We ran DFT-r2SCAN on RbIF4 (I4/mcm) and found that its net magnetization is 0.00 μ_B/atom. When La3Cu2Br2 (P-6m2, no. 187) is calculated with DFT-r2SCAN, the net magnetization is 0.00 μ_B/atom.